Relaxed structures from a DFT study of the reaction SnH4(g) → SnH3* + H* (dissociative adsorption) at neighbouring atoms of two dimers in one row (bare Ge and bare Ge) on clean Si(001)-2×1

They can include metastable forms and reference structures, such as a clean host or a free molecule. Learned potentials proposed many of the starting structures, and made any amorphous part.

A slab (Ge2H36Si110Sn), relaxed in r2SCAN+rVV10 with the first 64 atoms held:
149
Lattice="15.3748 0 0 0 15.3748 0 0 0 25" pbc="T T F"
H 1.922 0.789 6
H 5.766 0.789 6
H 9.609 0.789 6
H 13.453 0.789 6
H 1.922 3.055 6
H 5.766 3.055 6
H 9.609 3.055 6
H 13.453 3.055 6
H 1.922 4.633 6
H 5.766 4.633 6
H 9.609 4.633 6
H 13.453 4.633 6
H 1.922 6.899 6
H 5.766 6.899 6
H 9.609 6.899 6
H 13.453 6.899 6
H 1.922 8.476 6
H 5.766 8.476 6
H 9.609 8.476 6
H 13.453 8.476 6
H 1.922 10.742 6
H 5.766 10.742 6
H 9.609 10.742 6
H 13.453 10.742 6
H 1.922 12.32 6
H 5.766 12.32 6
H 9.609 12.32 6
H 13.453 12.32 6
H 1.922 14.586 6
H 5.766 14.586 6
H 9.609 14.586 6
H 13.453 14.586 6
Si 1.922 1.922 6.968
Si 5.766 1.922 6.968
Si 9.609 1.922 6.968
Si 13.453 1.922 6.968
Si 1.922 5.766 6.968
Si 5.766 5.766 6.968
Si 9.609 5.766 6.968
Si 13.453 5.766 6.968
Si 1.922 9.609 6.968
Si 5.766 9.609 6.968
Si 9.609 9.609 6.968
Si 13.453 9.609 6.968
Si 1.922 13.453 6.968
Si 5.766 13.453 6.968
Si 9.609 13.453 6.968
Si 13.453 13.453 6.968
Si 0 1.922 8.327
Si 3.844 1.922 8.327
Si 7.687 1.922 8.327
Si 11.531 1.922 8.327
Si 0 5.766 8.327
Si 3.844 5.766 8.327
Si 7.687 5.766 8.327
Si 11.531 5.766 8.327
Si 0 9.609 8.327
Si 3.844 9.609 8.327
Si 7.687 9.609 8.327
Si 11.531 9.609 8.327
Si 0 13.453 8.327
Si 3.844 13.453 8.327
Si 7.687 13.453 8.327
Si 11.531 13.453 8.327
Si 3.881 0 9.675
Si 7.641 -0.001 9.675
Si 11.57 0 9.692
Si 15.338 0.002 9.691
Si 3.879 3.843 9.691
Si 7.653 3.845 9.697
Si 11.575 3.845 9.678
Si 15.335 3.843 9.675
Si 3.883 7.687 9.675
Si 7.641 7.688 9.675
Si 11.571 7.687 9.692
Si 15.34 7.686 9.69
Si 3.879 11.532 9.691
Si 7.655 11.53 9.696
Si 11.574 11.53 9.677
Si 15.331 11.532 9.671
Si 1.932 0 10.944
Si 9.594 0.001 10.937
Si 1.909 3.842 10.945
Si 1.934 7.688 10.944
Si 9.595 7.685 10.936
Si 1.904 11.531 10.936
Si 9.628 3.851 10.953
Si 9.628 11.522 10.953
Si 5.76 0.001 11.123
Si 13.457 3.842 11.126
Si 5.761 7.687 11.124
Si 13.456 11.533 11.123
Si 13.455 0 11.156
Si 5.762 3.842 11.154
Si 13.458 7.687 11.153
Si 5.766 11.532 11.152
Si 1.924 1.92 12.273
Si 9.608 1.92 12.269
Si 1.925 5.765 12.27
Si 9.604 5.779 12.281
Si 1.923 9.61 12.261
Si 9.614 9.593 12.279
Si 1.919 13.453 12.259
Si 9.616 13.455 12.269
Si 5.761 1.908 12.548
Si 5.762 5.775 12.545
Si 13.464 5.753 12.545
Si 5.757 9.599 12.543
Si 13.472 9.622 12.542
Si 13.466 13.441 12.547
Si 5.756 13.468 12.545
Si 13.458 1.934 12.551
Si 3.74 1.805 13.809
Si 7.788 1.811 13.799
Si 0.11 2.029 13.807
Si 11.427 2.034 13.801
Si 0.113 5.657 13.805
Si 11.439 5.669 13.799
Si 3.741 5.881 13.806
Si 7.779 5.871 13.805
Si 3.717 9.518 13.773
Si 7.782 9.464 13.787
Si 0.118 9.739 13.805
Si 11.451 9.715 13.803
Si 0.116 13.323 13.806
Si 11.439 13.342 13.802
Si 3.714 13.546 13.772
Si 7.789 13.602 13.781
Si 10.554 -0.001 14.535
Si 2.869 3.843 14.538
Si 8.66 3.845 14.515
Si 0.984 7.701 14.523
Si 0.982 15.361 14.526
Si 10.579 7.693 14.558
Ge 8.65 11.529 14.578
Si 2.941 11.532 14.718
Si 10.881 3.852 15.246
Si 3.207 7.709 15.24
Si 3.206 15.352 15.244
Si 8.325 0.008 15.257
Si 0.647 3.843 15.258
Si 0.599 11.531 15.323
Si 10.948 11.529 15.276
Ge 8.279 7.678 15.4
H 3.518 11.538 16.331
H 5.927 10.126 16.392
H 5.909 12.992 16.433
Sn 5.217 11.547 16.999
H 4.892 11.521 18.668

A slab (Ge2H36Si110Sn), relaxed in r2SCAN+rVV10 with the first 64 atoms held:
149
Lattice="15.3748 0 0 0 15.3748 0 0 0 25" pbc="T T F"
H 1.922 0.789 6
H 5.766 0.789 6
H 9.609 0.789 6
H 13.453 0.789 6
H 1.922 3.055 6
H 5.766 3.055 6
H 9.609 3.055 6
H 13.453 3.055 6
H 1.922 4.633 6
H 5.766 4.633 6
H 9.609 4.633 6
H 13.453 4.633 6
H 1.922 6.899 6
H 5.766 6.899 6
H 9.609 6.899 6
H 13.453 6.899 6
H 1.922 8.476 6
H 5.766 8.476 6
H 9.609 8.476 6
H 13.453 8.476 6
H 1.922 10.742 6
H 5.766 10.742 6
H 9.609 10.742 6
H 13.453 10.742 6
H 1.922 12.32 6
H 5.766 12.32 6
H 9.609 12.32 6
H 13.453 12.32 6
H 1.922 14.586 6
H 5.766 14.586 6
H 9.609 14.586 6
H 13.453 14.586 6
Si 1.922 1.922 6.968
Si 5.766 1.922 6.968
Si 9.609 1.922 6.968
Si 13.453 1.922 6.968
Si 1.922 5.766 6.968
Si 5.766 5.766 6.968
Si 9.609 5.766 6.968
Si 13.453 5.766 6.968
Si 1.922 9.609 6.968
Si 5.766 9.609 6.968
Si 9.609 9.609 6.968
Si 13.453 9.609 6.968
Si 1.922 13.453 6.968
Si 5.766 13.453 6.968
Si 9.609 13.453 6.968
Si 13.453 13.453 6.968
Si 0 1.922 8.327
Si 3.844 1.922 8.327
Si 7.687 1.922 8.327
Si 11.531 1.922 8.327
Si 0 5.766 8.327
Si 3.844 5.766 8.327
Si 7.687 5.766 8.327
Si 11.531 5.766 8.327
Si 0 9.609 8.327
Si 3.844 9.609 8.327
Si 7.687 9.609 8.327
Si 11.531 9.609 8.327
Si 0 13.453 8.327
Si 3.844 13.453 8.327
Si 7.687 13.453 8.327
Si 11.531 13.453 8.327
Si 3.879 0.001 9.691
Si 7.653 -0.001 9.697
Si 11.574 -0.001 9.678
Si 15.334 0.001 9.675
Si 3.881 3.844 9.675
Si 7.641 3.844 9.675
Si 11.57 3.842 9.692
Si 15.338 3.842 9.692
Si 3.879 7.686 9.691
Si 7.654 7.689 9.695
Si 11.574 7.689 9.677
Si 15.331 7.687 9.671
Si 3.882 11.531 9.675
Si 7.641 11.53 9.675
Si 11.571 11.532 9.692
Si 15.341 11.532 9.691
Si 1.908 0.001 10.944
Si 1.932 3.845 10.946
Si 9.594 3.842 10.937
Si 1.904 7.687 10.937
Si 1.935 11.529 10.946
Si 9.595 11.532 10.936
Si 9.628 7.696 10.951
Si 9.627 15.366 10.954
Si 13.456 0.002 11.125
Si 5.759 3.843 11.123
Si 13.455 7.686 11.123
Si 5.76 11.532 11.125
Si 5.762 0.001 11.154
Si 13.455 3.843 11.156
Si 5.765 7.686 11.152
Si 13.458 11.531 11.153
Si 1.923 1.922 12.272
Si 9.607 1.923 12.27
Si 1.919 5.767 12.262
Si 9.618 5.763 12.265
Si 1.922 9.607 12.265
Si 9.613 9.624 12.278
Si 9.604 13.438 12.281
Si 1.924 13.453 12.27
Si 5.761 1.936 12.548
Si 5.756 5.752 12.545
Si 13.463 5.777 12.547
Si 5.756 9.619 12.543
Si 13.468 9.597 12.541
Si 5.762 13.443 12.545
Si 13.463 13.466 12.544
Si 13.458 1.909 12.551
Si 0.111 1.814 13.807
Si 11.428 1.814 13.8
Si 3.739 2.039 13.809
Si 7.786 2.034 13.801
Si 7.792 5.614 13.773
Si 3.715 5.674 13.776
Si 0.113 5.895 13.805
Si 11.437 5.883 13.804
Si 0.114 9.48 13.804
Si 11.448 9.503 13.803
Si 3.719 9.701 13.781
Si 7.782 9.752 13.782
Si 3.74 13.341 13.804
Si 7.779 13.345 13.806
Si 0.111 13.563 13.804
Si 11.439 13.551 13.8
Si 2.867 0.002 14.538
Si 8.658 -0.001 14.515
Si 10.553 3.849 14.534
Si 0.98 3.857 14.526
Si 0.98 11.519 14.521
Ge 8.648 7.686 14.575
Si 10.577 11.526 14.557
Si 2.93 7.686 14.717
Si 3.204 3.865 15.244
Si 3.203 11.516 15.241
Si 10.879 15.37 15.241
Si 0.645 0 15.26
Si 8.324 3.838 15.258
Si 0.591 7.688 15.32
Si 10.95 7.693 15.287
Ge 8.278 11.536 15.401
H 6.266 7.516 15.945
H 3.478 7.651 16.337
Sn 5.093 7.733 17.166
H 5.085 9.281 17.862
H 4.986 6.45 18.273
